Relaxed structures from a DFT study of interstitial Pt at the 90° Shockley partial in Si (Fd-3m)

They can include metastable forms and reference structures, such as a clean host or a free molecule. Learned potentials proposed many of the starting structures, and made any amorphous part.

The defect in the dipole's cell (PtSi576, charge +1, net moment 1 μB), relaxed in r2SCAN:
577
Lattice="18.8433 -18.9121 -0.0004 21.0148 18.9121 -0.0003 0 0 15.3992" pbc="T T T"
Si 16.446 -13 0.04
Si 23.083 -12.986 0.043
Si 18.663 -12.207 0.036
Si 25.257 -12.147 0.039
Si 11.927 -9.85 0.026
Si 7.474 -6.648 0.046
Si 9.706 -5.787 0.043
Si 31.87 -2.946 0.026
Si 30.661 3.473 0
Si 30.691 5.86 0.006
Si 32.939 6.662 0.032
Si 26.251 9.064 0
Si 28.488 9.868 0.027
Si 15.189 12.146 0.025
Si 21.765 12.203 0.028
Si 17.382 12.931 0
Si 23.977 12.997 0.04
Si 17.325 15.262 0.001
Si 21.005 -16.151 0.092
Si 16.542 -15.361 0.079
Si 9.697 -3.372 0.064
Si 5.076 -2.746 0.099
Si 38.033 -0.404 0.122
Si 35.803 0.388 0.108
Si 35.342 2.729 0.081
Si 8.642 2.898 0.128
Si 4.34 3.572 0.097
Si 23.882 15.357 0.077
Si 19.47 16.145 0.061
Si 2.489 0.404 0.175
Si 4.744 -0.391 0.251
Si 32.023 -0.651 0.383
Si 9.088 0.621 0.527
Si 11.356 0.628 1.423
Si 15.738 -0.399 1.694
Si 24.656 0.404 1.731
Si 19.892 -3.551 1.835
Si 13.148 -3.476 1.823
Si 26.472 -3.538 1.847
Si 15.446 -2.745 1.822
Si 22.128 -2.742 1.832
Si 22.397 -0.391 1.77
Si 28.863 -0.413 1.758
Si 17.999 0.389 1.762
Si 18.278 2.738 1.821
Si 24.952 2.751 1.84
Si 11.771 2.91 1.784
Si 20.513 3.542 1.837
Si 13.985 3.595 1.805
Si 14.049 5.934 1.846
Si 15.269 -9.874 1.923
Si 21.949 -9.839 1.92
Si 28.521 -9.791 1.871
Si 17.505 -9.079 1.915
Si 24.147 -9.024 1.914
Si 30.743 -6.772 1.87
Si 17.547 -6.709 1.877
Si 24.176 -6.676 1.881
Si 13.083 -5.857 1.877
Si 19.782 -5.913 1.872
Si 26.385 -5.888 1.866
Si 28.689 -2.779 1.855
Si 27.245 3.496 1.851
Si 20.628 5.9 1.871
Si 27.323 5.875 1.89
Si 16.258 6.694 1.869
Si 22.858 6.698 1.883
Si 9.684 6.803 1.863
Si 16.286 9.038 1.907
Si 22.899 9.061 1.917
Si 11.905 9.818 1.869
Si 18.486 9.834 1.914
Si 25.128 9.85 1.929
Si 18.459 12.185 1.95
Si 17.688 -16.152 2.006
Si 19.887 -15.352 2.008
Si 19.782 -12.995 1.965
Si 15.27 -12.261 1.954
Si 21.981 -12.196 1.961
Si 10.81 -9.027 1.952
Si 10.826 -6.622 1.955
Si 32.94 -6.014 1.964
Si 6.321 -5.882 1.976
Si 32.929 -3.669 1.999
Si 6.25 -3.511 2.012
Si 35.153 -2.912 1.964
Si 8.471 -2.648 2.025
Si 34.885 -0.597 1.996
Si 31.706 2.73 1.988
Si 5.436 2.77 2.032
Si 34.066 3.396 1.985
Si 7.564 3.664 2.039
Si 34.044 5.812 1.962
Si 7.505 5.996 1.969
Si 29.579 6.646 1.953
Si 29.601 9.045 1.953
Si 25.111 12.22 1.961
Si 20.653 12.99 1.959
Si 20.553 15.345 1.996
Si 22.747 16.148 2.01
Si 1.421 -0.404 2.094
Si 39.027 0.401 2.079
Si 5.809 0.423 2.2
Si 30.984 0.493 2.221
Si 8.088 -0.311 2.387
Pt 32.687 -1.136 2.618
Si 12.372 -0.306 3.417
Si 14.664 0.402 3.594
Si 12.026 -2.648 3.739
Si 19.072 -0.407 3.694
Si 25.565 -0.396 3.718
Si 21.324 0.403 3.707
Si 27.767 0.374 3.653
Si 14.992 2.747 3.722
Si 17.214 3.531 3.75
Si 10.77 3.76 3.734
Si 18.624 -9.856 3.844
Si 25.224 -9.821 3.842
Si 14.16 -9.059 3.843
Si 20.84 -9.06 3.838
Si 27.422 -9.044 3.798
Si 14.194 -6.676 3.804
Si 20.872 -6.702 3.802
Si 27.426 -6.722 3.788
Si 29.647 -6.039 3.785
Si 16.447 -5.91 3.796
Si 23.084 -5.898 3.799
Si 29.636 -3.726 3.773
Si 16.548 -3.546 3.753
Si 23.179 -3.545 3.765
Si 18.809 -2.759 3.757
Si 25.393 -2.75 3.761
Si 28.304 2.695 3.816
Si 21.596 2.753 3.761
Si 23.852 3.549 3.77
Si 17.322 5.887 3.789
Si 23.963 5.911 3.805
Si 10.775 6.065 3.776
Si 12.994 6.741 3.775
Si 19.538 6.687 3.8
Si 26.213 6.686 3.821
Si 19.577 9.043 3.836
Si 12.999 9.064 3.796
Si 15.201 9.821 3.838
Si 21.789 9.844 3.846
Si 21.003 -16.154 3.94
Si 16.516 -15.375 3.911
Si 16.431 -13.012 3.882
Si 23.079 -12.991 3.892
Si 18.651 -12.218 3.88
Si 25.253 -12.155 3.887
Si 11.922 -9.861 3.872
Si 7.476 -6.651 3.896
Si 9.707 -5.788 3.892
Si 9.7 -3.373 3.913
Si 5.075 -2.747 3.949
Si 35.306 2.72 3.913
Si 4.337 3.568 3.945
Si 30.675 5.839 3.915
Si 32.926 6.647 3.887
Si 26.251 9.064 3.851
Si 28.489 9.865 3.88
Si 15.179 12.155 3.893
Si 21.763 12.204 3.881
Si 17.366 12.951 3.895
Si 23.976 12.997 3.891
Si 23.881 15.356 3.929
Si 19.445 16.146 3.931
Si 31.778 -2.925 4.013
Si 37.926 -0.414 3.993
Si 2.487 0.402 4.025
Si 35.636 0.365 4.008
Si 8.644 2.899 3.976
Si 30.634 3.443 3.955
Si 17.289 15.289 3.952
Si 4.744 -0.392 4.1
Si 9.094 0.621 4.375
Si 31.125 -0.544 4.457
Si 11.36 0.628 5.272
Si 28.911 -0.661 5.384
Si 15.739 -0.4 5.545
Si 18 0.387 5.615
Si 11.771 2.911 5.634
Si 28.518 -9.793 5.721
Si 30.735 -6.78 5.721
Si 17.552 -6.699 5.727
Si 24.146 -6.711 5.728
Si 13.085 -5.859 5.725
Si 19.784 -5.909 5.724
Si 26.349 -5.95 5.711
Si 19.888 -3.55 5.69
Si 26.385 -3.621 5.689
Si 13.149 -3.478 5.672
Si 28.589 -2.942 5.683
Si 15.447 -2.746 5.672
Si 22.12 -2.744 5.691
Si 22.34 -0.39 5.661
Si 24.565 0.423 5.652
Si 18.279 2.735 5.672
Si 24.926 2.763 5.71
Si 20.513 3.541 5.69
Si 27.215 3.523 5.735
Si 13.985 3.595 5.655
Si 14.049 5.934 5.696
Si 20.628 5.899 5.722
Si 16.257 6.692 5.718
Si 22.858 6.697 5.735
Si 9.684 6.802 5.713
Si 11.902 9.814 5.72
Si 17.671 -16.155 5.844
Si 13.079 -13.023 5.814
Si 19.771 -13.003 5.811
Si 15.306 -12.219 5.803
Si 21.971 -12.208 5.809
Si 21.934 -9.855 5.768
Si 15.286 -9.846 5.772
Si 17.518 -9.063 5.764
Si 24.13 -9.051 5.763
Si 10.811 -9.03 5.801
Si 10.828 -6.624 5.804
Si 32.918 -5.986 5.815
Si 6.323 -5.883 5.826
Si 34.164 3.516 5.843
Si 27.311 5.893 5.758
Si 7.505 5.996 5.818
Si 29.568 6.659 5.829
Si 16.285 9.036 5.757
Si 22.9 9.059 5.767
Si 29.598 9.054 5.815
Si 18.487 9.828 5.769
Si 25.129 9.85 5.781
Si 18.46 12.176 5.813
Si 25.113 12.22 5.811
Si 20.65 12.994 5.81
Si 19.874 -15.359 5.85
Si 32.878 -3.649 5.911
Si 6.254 -3.512 5.86
Si 35.002 -2.768 5.851
Si 8.473 -2.648 5.872
Si 1.406 -0.405 5.933
Si 39.002 0.397 5.915
Si 31.929 2.689 5.871
Si 5.438 2.77 5.879
Si 7.566 3.664 5.888
Si 20.552 15.352 5.852
Si 22.746 16.149 5.86
Si 34.579 -0.428 5.976
Si 5.818 0.425 6.043
Si 8.094 -0.311 6.233
Si 32.295 0.354 6.23
Si 12.373 -0.306 7.268
Si 28 0.318 7.367
Si 14.664 0.402 7.446
Si 25.713 -0.4 7.502
Si 27.422 -6.73 7.639
Si 29.642 -6.052 7.64
Si 16.449 -5.908 7.648
Si 29.646 -3.748 7.616
Si 16.546 -3.545 7.606
Si 23.187 -3.537 7.62
Si 18.805 -2.759 7.613
Si 25.405 -2.746 7.607
Si 12.028 -2.649 7.589
Si 19.053 -0.406 7.562
Si 21.295 0.406 7.587
Si 14.989 2.747 7.573
Si 28.375 2.666 7.618
Si 21.587 2.755 7.62
Si 17.213 3.528 7.599
Si 23.842 3.557 7.637
Si 10.769 3.76 7.584
Si 17.322 5.883 7.636
Si 10.775 6.065 7.626
Si 12.994 6.741 7.625
Si 13 9.062 7.647
Si 16.447 -12.994 7.734
Si 23.077 -12.992 7.74
Si 18.663 -12.207 7.731
Si 25.251 -12.158 7.737
Si 11.926 -9.852 7.725
Si 18.632 -9.847 7.695
Si 25.221 -9.825 7.692
Si 14.165 -9.053 7.694
Si 20.847 -9.054 7.69
Si 27.419 -9.05 7.651
Si 14.195 -6.672 7.656
Si 20.878 -6.696 7.654
Si 7.477 -6.645 7.749
Si 23.092 -5.893 7.65
Si 9.709 -5.788 7.741
Si 30.705 5.806 7.748
Si 23.958 5.917 7.663
Si 19.538 6.682 7.651
Si 26.207 6.696 7.682
Si 32.941 6.661 7.738
Si 19.579 9.037 7.686
Si 26.25 9.071 7.707
Si 15.2 9.827 7.683
Si 21.789 9.844 7.694
Si 28.488 9.873 7.736
Si 15.175 12.162 7.729
Si 21.766 12.204 7.727
Si 17.351 12.99 7.726
Si 23.978 12.998 7.738
Si 21.001 -16.153 7.782
Si 16.547 -15.355 7.768
Si 9.701 -3.372 7.762
Si 31.773 -2.871 7.826
Si 5.08 -2.744 7.794
Si 37.94 -0.401 7.847
Si 35.347 2.753 7.776
Si 8.643 2.899 7.826
Si 30.709 3.39 7.773
Si 4.336 3.567 7.791
Si 17.257 15.346 7.768
Si 23.887 15.357 7.775
Si 19.432 16.155 7.777
Si 4.75 -0.39 7.937
Si 2.497 0.405 7.854
Si 35.67 0.393 7.871
Si 31.325 -0.592 8.247
Si 9.093 0.622 8.224
Si 11.358 0.629 9.121
Si 29.067 -0.607 9.195
Si 15.731 -0.399 9.402
Si 26.433 -3.584 9.533
Si 13.147 -3.476 9.524
Si 19.896 -3.545 9.542
Si 28.648 -2.893 9.518
Si 15.446 -2.746 9.525
Si 22.13 -2.739 9.542
Si 22.406 -0.39 9.49
Si 17.988 0.389 9.478
Si 24.669 0.404 9.455
Si 18.272 2.737 9.525
Si 24.963 2.752 9.544
Si 11.77 2.911 9.484
Si 20.506 3.541 9.544
Si 13.984 3.597 9.506
Si 14.047 5.937 9.548
Si 15.292 -9.84 9.623
Si 21.945 -9.844 9.619
Si 28.518 -9.796 9.573
Si 17.523 -9.057 9.616
Si 24.141 -9.037 9.614
Si 30.741 -6.786 9.573
Si 17.557 -6.694 9.578
Si 24.164 -6.693 9.579
Si 13.085 -5.857 9.577
Si 19.79 -5.904 9.576
Si 26.37 -5.922 9.561
Si 27.263 3.491 9.552
Si 20.626 5.896 9.573
Si 27.33 5.871 9.592
Si 16.257 6.69 9.563
Si 22.853 6.702 9.587
Si 9.682 6.8 9.564
Si 16.287 9.031 9.597
Si 22.899 9.063 9.617
Si 11.903 9.81 9.573
Si 18.484 9.837 9.607
Si 25.126 9.857 9.631
Si 18.457 12.192 9.639
Si 17.698 -16.142 9.697
Si 19.894 -15.348 9.702
Si 13.088 -13.016 9.666
Si 19.785 -12.992 9.662
Si 15.316 -12.211 9.655
Si 21.982 -12.198 9.66
Si 10.813 -9.024 9.652
Si 10.828 -6.62 9.655
Si 32.923 -5.985 9.658
Si 6.321 -5.875 9.674
Si 32.868 -3.651 9.719
Si 6.254 -3.506 9.708
Si 35.003 -2.768 9.7
Si 8.474 -2.647 9.722
Si 39.062 0.414 9.736
Si 31.958 2.66 9.725
Si 5.433 2.77 9.728
Si 34.179 3.525 9.694
Si 7.562 3.663 9.738
Si 7.503 5.994 9.669
Si 29.588 6.639 9.661
Si 29.606 9.043 9.657
Si 25.113 12.225 9.66
Si 20.653 12.993 9.653
Si 20.559 15.349 9.686
Si 22.751 16.15 9.702
Si 1.443 -0.4 9.767
Si 34.639 -0.418 9.836
Si 5.814 0.424 9.89
Si 8.091 -0.31 10.081
Si 32.359 0.323 10.101
Si 12.365 -0.306 11.119
Si 28.08 0.323 11.21
Si 25.776 -0.393 11.347
Si 14.655 0.403 11.298
Si 12.024 -2.648 11.44
Si 19.081 -0.404 11.403
Si 21.34 0.401 11.42
Si 14.987 2.747 11.424
Si 10.767 3.759 11.435
Si 18.64 -9.839 11.546
Si 25.226 -9.819 11.543
Si 14.169 -9.049 11.545
Si 20.855 -9.047 11.54
Si 27.423 -9.042 11.501
Si 14.198 -6.668 11.507
Si 20.888 -6.688 11.505
Si 27.431 -6.721 11.489
Si 29.651 -6.039 11.488
Si 16.452 -5.904 11.498
Si 23.103 -5.884 11.5
Si 29.664 -3.732 11.464
Si 16.551 -3.541 11.457
Si 23.209 -3.527 11.467
Si 18.812 -2.755 11.463
Si 25.433 -2.734 11.453
Si 28.398 2.671 11.467
Si 21.599 2.753 11.462
Si 17.209 3.532 11.451
Si 23.856 3.548 11.468
Si 17.319 5.887 11.487
Si 23.963 5.911 11.504
Si 10.774 6.065 11.478
Si 12.992 6.745 11.479
Si 19.536 6.684 11.496
Si 26.212 6.688 11.513
Si 19.58 9.037 11.523
Si 12.998 9.068 11.503
Si 26.251 9.067 11.548
Si 15.206 9.811 11.524
Si 21.789 9.845 11.543
Si 21.005 -16.15 11.638
Si 16.567 -15.343 11.619
Si 16.46 -12.984 11.585
Si 23.08 -12.989 11.592
Si 18.674 -12.199 11.582
Si 25.253 -12.154 11.588
Si 11.929 -9.846 11.575
Si 7.474 -6.642 11.592
Si 9.707 -5.786 11.592
Si 9.698 -3.371 11.613
Si 5.081 -2.744 11.644
Si 35.375 2.762 11.619
Si 30.733 3.392 11.614
Si 4.338 3.57 11.644
Si 30.716 5.81 11.594
Si 32.95 6.669 11.588
Si 28.487 9.877 11.572
Si 15.191 12.139 11.558
Si 21.768 12.204 11.573
Si 17.364 12.976 11.567
Si 23.979 12.999 11.587
Si 17.283 15.327 11.596
Si 23.889 15.358 11.621
Si 19.453 16.15 11.613
Si 31.804 -2.889 11.659
Si 38.033 -0.398 11.661
Si 2.504 0.407 11.706
Si 35.812 0.418 11.656
Si 8.64 2.9 11.676
Si 4.754 -0.389 11.79
Si 31.396 -0.613 12.124
Si 9.085 0.622 12.076
Si 11.352 0.628 12.974
Si 29.134 -0.59 13.069
Si 15.736 -0.399 13.245
Si 22.433 -0.388 13.338
Si 17.996 0.39 13.314
Si 24.706 0.404 13.301
Si 11.768 2.909 13.334
Si 28.52 -9.788 13.424
Si 30.738 -6.76 13.433
Si 17.562 -6.69 13.428
Si 24.173 -6.685 13.43
Si 13.084 -5.857 13.427
Si 19.796 -5.9 13.425
Si 26.381 -5.91 13.412
Si 26.451 -3.571 13.384
Si 13.147 -3.476 13.373
Si 19.906 -3.541 13.391
Si 28.668 -2.867 13.366
Si 15.445 -2.745 13.373
Si 22.146 -2.735 13.39
Si 18.278 2.739 13.371
Si 24.96 2.755 13.386
Si 20.513 3.544 13.387
Si 27.248 3.506 13.381
Si 13.982 3.594 13.356
Si 14.047 5.933 13.396
Si 20.627 5.902 13.42
Si 27.323 5.883 13.432
Si 16.256 6.692 13.416
Si 22.858 6.698 13.432
Si 9.683 6.806 13.415
Si 16.287 9.034 13.45
Si 11.9 9.829 13.429
Si 13.102 -13.003 13.514
Si 19.783 -12.992 13.516
Si 15.326 -12.203 13.506
Si 21.982 -12.196 13.512
Si 15.297 -9.834 13.474
Si 21.948 -9.84 13.471
Si 17.528 -9.053 13.466
Si 10.812 -9.024 13.501
Si 24.145 -9.03 13.464
Si 10.827 -6.62 13.505
Si 32.947 -6.032 13.489
Si 6.321 -5.881 13.525
Si 32.923 -3.716 13.51
Si 35.042 -2.797 13.522
Si 34.203 3.541 13.54
Si 7.505 5.998 13.52
Si 29.573 6.67 13.483
Si 22.899 9.06 13.465
Si 29.599 9.062 13.493
Si 18.491 9.819 13.45
Si 25.128 9.851 13.478
Si 18.472 12.163 13.472
Si 25.111 12.221 13.509
Si 20.658 12.99 13.501
Si 20.568 15.347 13.531
Si 17.692 -16.146 13.555
Si 19.89 -15.349 13.558
Si 6.25 -3.51 13.561
Si 8.47 -2.647 13.574
Si 1.451 -0.4 13.625
Si 34.82 -0.43 13.575
Si 39.074 0.412 13.594
Si 31.986 2.698 13.57
Si 5.435 2.771 13.581
Si 7.564 3.665 13.59
Si 22.759 16.15 13.551
Si 5.807 0.424 13.748
Si 32.63 0.397 13.806
Si 8.086 -0.311 13.936
Si 12.369 -0.306 14.968
Si 28.127 0.349 15.08
Si 14.661 0.403 15.144
Si 19.074 -0.405 15.243
Si 25.804 -0.391 15.206
Si 27.443 -6.697 15.344
Si 16.449 -5.907 15.347
Si 23.104 -5.882 15.35
Si 29.674 -3.65 15.336
Si 16.549 -3.543 15.304
Si 23.216 -3.525 15.318
Si 18.809 -2.756 15.307
Si 25.446 -2.73 15.306
Si 12.024 -2.648 15.29
Si 21.327 0.404 15.251
Si 14.99 2.747 15.272
Si 28.366 2.704 15.299
Si 21.599 2.755 15.309
Si 17.213 3.532 15.299
Si 23.858 3.548 15.316
Si 10.768 3.759 15.285
Si 17.321 5.889 15.338
Si 10.775 6.064 15.326
Si 12.993 6.74 15.326
Si 19.537 6.687 15.349
Si 13 9.063 15.346
Si 18.634 -9.846 15.397
Si 25.233 -9.81 15.394
Si 14.164 -9.053 15.394
Si 20.851 -9.049 15.391
Si 27.431 -9.025 15.352
Si 14.196 -6.671 15.357
Si 20.887 -6.69 15.354
Si 29.657 -5.979 15.352
Si 23.963 5.911 15.353
Si 26.214 6.684 15.366
Si 19.577 9.043 15.382
Si 15.205 9.815 15.383
Si 21.789 9.844 15.394
